{"compound": "aqueous oxidation of the Si-Si bond of Si(OH)3-SiH2BH3⁻ (a cluster model of boron-doped silicon) by HO2⁻", "system": "multistep oxidation in 1 M etchant with 3 extra explicit solvent waters", "method": "ωB97M-V/SMD//B3LYP-D4", "remark": "this method missed its lab check; the change with temperature is unreliable; continuum solvation is poor at so high a charge", "Gibbs energy barrier at 80 °C (largest rise from the reactants or any minimum reached first) [kJ/mol]": 63.8, "log10 of the Eyring rate per bond in s⁻¹ (80 °C, 1 mol/L of etchant)": 3.4}
{"compound": "oxidation of the Ge–Ge bond in the germanium cluster model Ge(OH)F2–GeH3 by peracetic acid in aqueous solution", "system": "multistep oxidation in 1 M etchant with 3 extra explicit solvent waters", "method": "ωB97M-V/SMD//B3LYP-D4", "remark": "this method missed its lab check; the change with temperature is unreliable; B3LYP-D4 and ωB97M-V disagree, so the saddle may be misplaced; ωB97M-V's barriers for Ge and SiGe are far above those from measured etch rates", "Gibbs energy barrier at 80 °C (largest rise from the reactants or any minimum reached first) [kJ/mol]": 105.5, "log10 of the Eyring rate per bond in s⁻¹ (80 °C, 1 mol/L of etchant)": -2.7}
{"compound": "aqueous-phase scission of the silicon–oxygen bond in Si(OH)3-OSi(OH)2F (a molecular model for SiO2) by the HF2⁻ ion", "system": "3 additional explicit H₂O, etchant at 1 mol L⁻¹, associative reaction path", "method": "ωB97M-V/SMD//B3LYP-D4", "remark": "this method missed its lab check; the change with temperature is unreliable", "Gibbs energy barrier at 80 °C (largest rise from the reactants or any minimum reached first) [kJ/mol]": 57.2, "log10 of the Eyring rate per bond in s⁻¹ (80 °C, 1 mol/L of etchant)": 4.4}
{"compound": "aqueous cleavage of the Si-O bond of Si(CH3)(OH)2-OSiH3 (a cluster model of a low-k organosilicate) by H2O2 (keeping its O-O bond)", "system": "3 additional explicit H₂O, etchant at 1 mol L⁻¹, associative reaction path", "method": "ωB97M-V/SMD//B3LYP-D4", "remark": "this method missed its lab check; the change with temperature is unreliable", "Gibbs energy barrier at 80 °C (largest rise from the reactants or any minimum reached first) [kJ/mol]": 113.6, "log10 of the Eyring rate per bond in s⁻¹ (80 °C, 1 mol/L of etchant)": -3.9}
{"compound": "aqueous-phase scission of the molybdenum–oxygen bond in MoO2(OH)-OMoO2OH (a molecular model for MoO3) by the HF2⁻ ion", "system": "2 added explicit waters, c(etchant) = 1 mol/L, via initial addition of the new group to the metal", "method": "ωB97M-V/SMD//B3LYP-D4", "remark": "this method missed its lab check; the change with temperature is unreliable; the metal has fewer neighbors than in many solids, so may react far more easily than its film; the metal may hold too few waters; ωB97M-V's barriers on metals are below measured ones; forms with a further bridge, which can be much lower, were left out", "Gibbs energy barrier at 80 °C (largest rise from the reactants or any minimum reached first) [kJ/mol]": 28.5, "log10 of the Eyring rate per bond in s⁻¹ (80 °C, 1 mol/L of etchant)": 8.6}
{"compound": "Si-N bond scission by aqueous H3PO4 in Si(NHSiH3)(NH2)2-NH2 (a model cluster for Si3N4)", "system": "3 additional explicit H₂O, etchant at 1 mol L⁻¹, associative reaction path", "method": "ωB97M-V/SMD//B3LYP-D4", "remark": "this method missed its lab check; the change with temperature is unreliable; ωB97M-V's Si-N barriers are far below those from measured etch rates", "Gibbs energy barrier at 80 °C (largest rise from the reactants or any minimum reached first, even off the path) [kJ/mol]": 38.1, "Gibbs energy barrier at 160 °C (largest rise from the reactants or any minimum reached first, even off the path) [kJ/mol]": 38.4}
{"compound": "aqueous cleavage of the Si-C bond of SiH-CH2 at a corner of the cage Si4(CH2)6, whose other corners bear H (a cluster model of SiC) by HF", "system": "3 additional explicit water molecules, 1 M etchant, direct pathway without adduct formation", "method": "ωB97M-V/SMD//B3LYP-D4", "remark": "this method missed its lab check; the change with temperature is unreliable", "Gibbs energy barrier at 80 °C (largest rise from the reactants or any minimum reached first) [kJ/mol]": 192.4, "log10 of the Eyring rate per bond in s⁻¹ (80 °C, 1 mol/L of etchant)": -15.6}
{"compound": "rupture of the Si–N linkage of Si(NHSiH3)(NH2)2-NHSiH3, a molecular model of silicon nitride, by F⁻ together with NH4⁺ in aqueous medium", "system": "associative reaction path, 1 M etchant as a preformed complex, 3 added explicit waters", "method": "ωB97M-V/SMD//B3LYP-D4", "remark": "this method missed its lab check; the change with temperature is unreliable; probably overstates the barrier, as another protonated group would leave first; ωB97M-V's Si-N barriers are far below those from measured etch rates", "Gibbs energy barrier at 80 °C (largest rise from the reactants or any minimum reached first, even off the path) [kJ/mol]": 59.7, "log10 of the Eyring rate per bond in s⁻¹ (80 °C, 1 mol/L of preassociated etchant)": 4.0}
{"compound": "the aqueous cleavage of the Si-H bond of SiH(SiH3)2-H (a cluster model of silicon) by HF", "system": "1 further explicit water, etchant at 1 mol/L, direct path with no adduct", "method": "ωB97M-V/SMD//B3LYP-D4", "remark": "this method missed its lab check; the change with temperature is unreliable", "Gibbs energy barrier at 80 °C (largest rise from the reactants or any minimum reached first) [kJ/mol]": 154.2, "log10 of the Eyring rate per bond in s⁻¹ (80 °C, 1 mol/L of etchant)": -9.9}
{"compound": "aqueous H2O2 oxidation, with HF participating, of the Ge–Si bond in a cluster mimicking SiGe (GeH(OH)2-SiH3)", "system": "3 additional explicit water molecules, 1 M preassociated etchant, stepwise oxidation", "method": "ωB97M-V/SMD//B3LYP-D4", "remark": "this method missed its lab check; the change with temperature is unreliable; B3LYP-D4 and ωB97M-V disagree, so the saddle may be misplaced; ωB97M-V's barriers for Ge and SiGe are far above those from measured etch rates", "Gibbs energy barrier at 80 °C (largest rise from the reactants or any minimum reached first) [kJ/mol]": 83.4, "log10 of the Eyring rate per bond in s⁻¹ (80 °C, 1 mol/L of preassociated etchant)": 0.5}
{"compound": "aqueous-phase Si–N bond cleavage of Si(SiH3)2(NH2)–NHSiH3 (Si-rich nitride cluster) by HF2⁻ ion", "system": "3 additional explicit H₂O, etchant at 1 mol L⁻¹, associative reaction path", "method": "ωB97M-V/SMD//B3LYP-D4", "remark": "this method missed its lab check; the change with temperature is unreliable; probably overstates the barrier, as another protonated group would leave first; ωB97M-V's Si-N barriers are far below those from measured etch rates", "Gibbs energy barrier at 80 °C (largest rise from the reactants or any minimum reached first) [kJ/mol]": 49.1, "log10 of the Eyring rate per bond in s⁻¹ (80 °C, 1 mol/L of etchant)": 5.6}
{"compound": "H3PO4-mediated Si–O bond scission in the SiO2 model cluster Si(OH)F2-OSiH3 in water", "system": "no extra explicit H2O, [etchant] = 1 M, associative mechanism", "method": "ωB97M-V/SMD//B3LYP-D4", "remark": "this method missed its lab check; the change with temperature is unreliable", "Gibbs energy barrier at 80 °C (largest rise from the reactants or any minimum reached first) [kJ/mol]": 64.6, "log10 of the Eyring rate per bond in s⁻¹ (80 °C, 1 mol/L of etchant)": 3.3, "Gibbs energy barrier at 160 °C (largest rise from the reactants or any minimum reached first) [kJ/mol]": 79.4, "log10 of the Eyring rate per bond in s⁻¹ (160 °C, 1 mol/L of etchant)": 3.4}
{"compound": "the aqueous cleavage of the Si-H bond of Si(GeH3)3-H (a cluster model of SiGe) by water (helped by NH3)", "system": "3 further explicit waters, etchant at 1 mol/L, associative path", "method": "ωB97M-V/SMD//B3LYP-D4", "remark": "this method missed its lab check; the change with temperature is unreliable", "Gibbs energy barrier at 80 °C (largest rise from the reactants or any minimum reached first) [kJ/mol]": 119.0, "log10 of the Eyring rate per bond in s⁻¹ (80 °C, 1 mol/L of etchant)": -4.7}
{"compound": "the aqueous oxidation of the Si-Ge bond of SiF3-Ge(GeH3)3 (a cluster model of SiGe) by HO2⁻", "system": "3 further explicit waters, etchant at 1 mol/L, multistep oxidation", "method": "ωB97M-V/SMD//B3LYP-D4", "remark": "this method missed its lab check; the change with temperature is unreliable; another path, with a much lower barrier, may be taken instead; ωB97M-V's barriers for Ge and SiGe are far above those from measured etch rates", "Gibbs energy barrier at 80 °C (largest rise from the reactants or any minimum reached first) [kJ/mol]": 36.5, "log10 of the Eyring rate per bond in s⁻¹ (80 °C, 1 mol/L of etchant)": 7.5}
{"compound": "the aqueous cleavage of the Si-Br bond of Si(SiH3)3-Br (a cluster model of silicon after a halogen's etch) by water", "system": "2 further explicit waters, in pure water, associative path", "method": "ωB97M-V/SMD//B3LYP-D4", "remark": "this method missed its lab check; the change with temperature is unreliable; rough, as its top isn't a saddle", "Gibbs energy barrier at 80 °C (largest rise from the reactants or any minimum reached first) [kJ/mol]": 33.4, "log10 of the Eyring rate per bond in s⁻¹ (80 °C, in pure water)": 7.9, "Gibbs energy barrier at 160 °C (largest rise from the reactants or any minimum reached first) [kJ/mol]": 45.0, "log10 of the Eyring rate per bond in s⁻¹ (160 °C, in pure water)": 7.5}
{"compound": "breaking of the silicon-silicon bond in SiH2(SiH3)-SiH3 (a molecular model of silicon) by the OH⁻ ion in water", "system": "6 additional explicit H₂O, etchant at 1 mol L⁻¹, associative reaction path", "method": "ωB97M-V/SMD//B3LYP-D4", "remark": "this method missed its lab check; the change with temperature is unreliable", "Gibbs energy barrier at 80 °C (largest rise from the reactants or any minimum reached first) [kJ/mol]": 64.5, "log10 of the Eyring rate per bond in s⁻¹ (80 °C, 1 mol/L of etchant)": 3.3}
{"compound": "aqueous cleavage of the Si-Si bond of Si(OH)-Si at a corner of a ten-atom cage cut from silicon and capped with H, as on a (111) face (a cluster model of silicon) by acid hydrolysis with H3O⁺", "system": "3 additional explicit water molecules, 1 M etchant, direct pathway without adduct formation", "method": "ωB97M-V/SMD//B3LYP-D4", "remark": "this method missed its lab check; the change with temperature is unreliable; probably too high, as the hydronium must stay beside the bond", "Gibbs energy barrier at 80 °C (largest rise from the reactants or any minimum reached first) [kJ/mol]": 166.8, "log10 of the Eyring rate per bond in s⁻¹ (80 °C, 1 mol/L of etchant)": -11.8, "Gibbs energy barrier at 160 °C (largest rise from the reactants or any minimum reached first) [kJ/mol]": 185.1, "log10 of the Eyring rate per bond in s⁻¹ (160 °C, 1 mol/L of etchant)": -9.4}